Computed values

crystal, system, theory, remark, result
amorphous HfO2 film surface with an areal OH density of 6.7/nm², "reaction [C2H5O]* + Hf(NEtMe)4 → NEtMe* + [C2H5O]Hf(NEtMe)3 (Hf(NEtMe)4 = tetrakis(ethylmethylamido)hafnium) at a full inhibitor layer of ethanol (bound by EtOH + OH* → C2H5O* + H2O; 5.9 per nm²), 1.19 nm² periodic slab, gas held at 10 Pa", transition-state theory on r2SCAN+rVV10, "not checked against measurements; crowded by its periodic images; from a constrained structure, not a true saddle; one patch of a glass that a learned potential made; with estimated vibrations", "log10 of the net turnover frequency in s⁻¹ at 150 °C, neglecting competing reactions -31.3; log10 of the net turnover frequency in s⁻¹ at 250 °C, neglecting competing reactions -26.7; log10 of the net turnover frequency in s⁻¹ at 350 °C, neglecting competing reactions -23.5"
Cu(111) (clean surface), "reaction Hf(NMe2)4 → C8H23HfN4* + H* (by C-H scission; Hf(NMe2)4 = tetrakis(dimethylamido)hafnium) at a full inhibitor layer of isopropanol (bound by iPrOH → C3H7O* + ½ H2; 3.4 per nm²), 1.48 nm² periodic slab, gas held at 10 Pa", transition-state theory on rev-vdW-DF2//r2SCAN+rVV10, not checked against measurements; assumes that the H is carried off; with estimated vibrations, "log10 of the net turnover frequency in s⁻¹ at 150 °C, neglecting competing reactions -15.5; log10 of the net turnover frequency in s⁻¹ at 250 °C, neglecting competing reactions -13.6; log10 of the net turnover frequency in s⁻¹ at 350 °C, neglecting competing reactions -12.3"
bare Ru(0001), "reaction Co(iPr-amd)2 → C16H33CoN4* + H* (by C-H scission; Co(iPr-amd)2 = bis(N,N'-diisopropylacetamidinato)cobalt), 1.57 nm² cell", rev-vdW-DF2//r2SCAN+rVV10, not checked against measurements, "reaction energy with the products still adsorbed and the surface annealed, referenced to the separated reactants -4.27 eV"
"rutile SnO2(110), hydroxylated (terminal OH: 4.7 nm⁻², bridging OH: 4.7 nm⁻²)", "reaction Ru(dmbd)(CO)3 → Ru(dmbd)(CO)2* + CO (Ru(dmbd)(CO)3 = tricarbonyl(2,3-dimethylbutadiene)ruthenium), 1.29 nm² periodic slab, gas held at 10 Pa", transition-state theory on optB88-vdW//r2SCAN+rVV10, r2SCAN+rVV10 missed its lab check on sticking probabilities; sensitive to the slab's thickness, "Arrhenius Ea of the reaction from the adsorbed state at 250 °C 1.20 eV; log10 of the surface reaction rate constant relative to the adsorbed state, k in s⁻¹, T = 250 °C 1.5; log10 kr (reverse reaction, kr in s⁻¹) at 250 °C 12.9; log10 of the reaction probability per impingement at T = 250 °C -9.6"
RuO2(110) (clean surface), "reaction Hf(NMe2)4 → C8H23HfN4* + H* (by C-H scission; Hf(NMe2)4 = tetrakis(dimethylamido)hafnium), supercell area of 1.18 nm²", optB88-vdW//r2SCAN+rVV10, r2SCAN+rVV10 missed its lab check on barriers; its electronic state is in doubt; r2SCAN+rVV10's magnetism here may be an artefact, activation barrier from the adsorbed state 0.05 eV; saddle-point energy relative to the isolated reactants -4.38 eV
amorphous SiO2 with 4.1 OH per nm², "reaction O-H* + Cu(hfac)2 → O-Cu(hfac)* + Hhfac (Cu(hfac)2 = bis(hexafluoroacetylacetonato)copper) at a full inhibitor layer of (dimethylamino)trimethylsilane (bound by SiMe3(NMe2) + H* → SiC3H9* + C2H7N; 2.8 per nm²), less one molecule per cell,, 1.45 nm² cell, gas at 10 Pa", transition-state theory on HSE06-D3(BJ)//r2SCAN+rVV10, not checked against measurements; an unconfirmed saddle; one patch of a glass that a learned potential made; the slab has a lower form; with estimated vibrations, "Arrhenius Ea of the reaction from the adsorbed state at 250 °C 1.29 eV; log10 of the surface reaction rate constant relative to the adsorbed state, k in s⁻¹, T = 250 °C -0.2; log10 kr (reverse reaction, kr in s⁻¹) at 250 °C 11.3; log10 of the reaction probability per impingement at T = 250 °C -11.2"
TiN(100) (clean surface), "reaction [C2H6N]* + Ru(acac)2(CO)2 → [C2H6N]Ru(acac)2(CO)* + CO (Ru(acac)2(CO)2 = bis(acetylacetonato)dicarbonylruthenium) at a full inhibitor layer of bis(dimethylamino)dimethylsilane (bound by SiMe2(NMe2)2 → SiC4H12N* + C2H6N*; 1.1 per nm²), supercell area of 1.78 nm²", r2SCAN+rVV10, "not checked against measurements; a structure isn't fully relaxed; from a constrained structure, not a true saddle; the true top may be higher", saddle-point energy relative to the isolated reactants 1.28 eV; activation barrier from the adsorbed state 2.33 eV
W(110) (clean surface), "reaction Si(OH)(OtBu)3 → Si(OtBu)3* + OH* (Si(OH)(OtBu)3 = tris(tert-butoxy)(hydroxy)silane) at a full inhibitor layer of (dimethylamino)trimethylsilane (bound by SiMe3(NMe2) → SiC5H14N* + ½ H2; 2.0 per nm²), less one molecule per cell,, 1.48 nm² periodic slab, gas held at 10 Pa", transition-state theory on optB88-vdW//r2SCAN+rVV10, "not checked against measurements; the product can fall back, so it assumes a further step that takes 1 s; with estimated vibrations", "log10 of the net turnover frequency in s⁻¹ at 150 °C, neglecting competing reactions -6.5; log10 of the net turnover frequency in s⁻¹ at 250 °C, neglecting competing reactions -5.9; log10 of the net turnover frequency in s⁻¹ at 350 °C, neglecting competing reactions -7.5"
"hydroxylated wurtzite ZnO(0001), with 5.6 bridging OH per nm²", "reaction O-H* + HfCl4 → O-HfCl3* + HCl at a full inhibitor layer of (dimethylamino)trimethylsilane (bound by SiMe3(NMe2) + H* → SiC3H9* + C2H7N; 2.8 per nm²), less one molecule per cell,, 1.44 nm² cell, gas at 10 Pa", transition-state theory on HSE06-D3(BJ)//r2SCAN+rVV10, "not checked against measurements; from a constrained structure, not a true saddle; the polar slab has an unscreened field; the products lie above the transition state; with estimated vibrations", "log10 of the net turnover frequency in s⁻¹ at 150 °C, neglecting competing reactions -0.8; log10 of the net turnover frequency in s⁻¹ at 250 °C, neglecting competing reactions 2.3; log10 of the net turnover frequency in s⁻¹ at 350 °C, neglecting competing reactions 3.9"
"amorphous Si3N4 with 4.3 NH2 and 4.3 NH per nm², carrying the product of N-H* + Ru(acac)2(CO)2 → N-Ru(acac)(CO)2* + Hacac", "reaction Ru(acac)(CO)2* + H2 → RuH(CO)2* + Hacac, supercell area of 2.33 nm²", r2SCAN+rVV10, one patch of a glass that a learned potential made; the precursor's own reaction is doubtful; the slab has a lower form, zero-point energy correction to the transition-state energy relative to the separated reactants 0.11 eV
Mo(110) (clean surface), "reaction MoCl5 → MoCl4* + Cl* at a full inhibitor layer of FC6H4NH2 (bound by FC6H4NH2 → C6H5NF* + ½ H2; 2.6 per nm²), less one molecule per cell,, 1.54 nm² periodic slab, gas held at 10 Pa", transition-state theory on r2SCAN+rVV10, not checked against measurements; its electronic state is in doubt; with estimated vibrations, "log10 of the pre-exponential factor for the reaction from the adsorbed state in s⁻¹ at 400 °C 13.2; log10 of the surface reaction rate constant relative to the adsorbed state, k in s⁻¹, T = 400 °C 11.8"
"hydroxylated (-111) surface of monoclinic ZrO2, with 4.5 bridging OH groups per nm²", "tetrakis(dimethylamido)zirconium adsorbed on a full inhibitor layer of butanethiol (bound by BuSH + OH* → C4H9S* + H2O; 3.0 per nm²), less one molecule per cell,, supercell area of 1.33 nm²", r2SCAN+rVV10, it binds more strongly between the inhibitors, "shortest N–Zr distance between the molecule and the surface (N in the molecule, Zr in the surface) 2.45 Å; d_min(Zr_molecule–S_inhibitor) 2.64 Å; elevation of the precursor's Zr above the highest non-hydrogen atom of the undisturbed layer -1.7 Å; net Bader charge of the adsorbed molecule 0.02 e"
Pt(111) (clean surface), "reaction [C4H9O3P]H* + MoCl5 → [C4H9O3P]MoCl4* + HCl at a full inhibitor layer of butylphosphonic acid (bound by BuPO3H2 → PC4H10O3* + ½ H2; 4.8 per nm²), supercell area of 1.67 nm²", optB88-vdW//r2SCAN+rVV10, "not checked against measurements; from a constrained structure, not a true saddle; the products lie above the transition state", saddle-point energy relative to the isolated reactants -0.37 eV
a-Al2O3 at 7.2 OH nm⁻² with surface-bound O-Mo(PhEt)(PhEt·H)* from the bis(ethylbenzene)molybdenum + O-H* step that moves H onto a PhEt ring, "reaction Mo(PhEt)(PhEt·H)* + H2 → Mo(PhEt·H)(H2)* + PhEt, 2.22 nm² periodic slab, gas held at 10 Pa", transition-state theory on rev-vdW-DF2//r2SCAN+rVV10, not checked against measurements; a lower path may exist; one patch of a glass that a learned potential made; the slab has a lower form; with estimated vibrations, "log10 of the surface reaction rate constant relative to the adsorbed state, k in s⁻¹, T = 250 °C -0.3"
Co(0001) (clean surface), "H2O adsorbed on a full inhibitor layer of acetic acid (bound by AcOH → C2H3O2* + ½ H2; 6.8 per nm²), supercell area of 1.47 nm²", RPBE//r2SCAN+rVV10, r2SCAN+rVV10 missed its lab check on layers' densities and losses, E_ads of the molecule (negative = bound) 0.22 eV
Si(110):H with one Si–H bond per top-layer atom, "MoOCl4 adsorbed, 1.25 nm² periodic slab, gas held at 10 Pa", transition-state theory on HSE06-D3(BJ)//r2SCAN+rVV10, not checked against measurements; an electron probably moves on adsorption; its electronic state is in doubt, "lg θeq for molecular adsorption at 250 °C, with no reactions considered -6.4"
"a-Si2N2O with NH2, OH and NH surface densities of 1.7, 3.4 and 3.4 nm⁻²", "reaction N-H* + MoCl5 → N-MoCl4* + HCl, 1.18 nm² periodic slab, gas held at 10 Pa", transition-state theory on optB88-vdW//r2SCAN+rVV10, r2SCAN+rVV10 missed its lab check on sticking probabilities; includes a surface proton's move; its edge-sharing tetrahedra may be unusually reactive; one patch of a glass that a learned potential made; the adsorbed by-product has given its proton to another atom; the slab has a lower form; with estimated vibrations, "log10 of the net turnover frequency in s⁻¹ at 150 °C, neglecting competing reactions 2.7; log10 of the net turnover frequency in s⁻¹ at 250 °C, neglecting competing reactions 3.2; log10 of the net turnover frequency in s⁻¹ at 350 °C, neglecting competing reactions 2.4; log10 of the net turnover frequency in s⁻¹ at 450 °C, neglecting competing reactions 1.9"